Calculated properties

At the transition-state theory on rev-vdW-DF2//r2SCAN+rVV10 level, HfCl4 adsorbed on a full inhibitor layer of butyl(dimethylamino)dimethylsilane (bound by SiMe2(nBu)(NMe2) + H* → SiC6H15* + C2H7N; 2.5 per nm²), less one molecule per cell, on amorphous HfO₂ with 6.7 OH/nm² (1.19 nm² supercell) (remark: not checked against measurements; one patch of a glass that a learned potential made; with estimated vibrations) shows an Arrhenius activation energy Ea,des for desorption of the intact molecule, T = 250 °C of 1.36 eV, a log10 of the molecular desorption rate constant in s⁻¹ at 150 °C of 1.3, a log10 of the molecular desorption rate constant in s⁻¹ at 250 °C of 4.4 and a log10 of the molecular desorption rate constant in s⁻¹ at 350 °C of 6.5.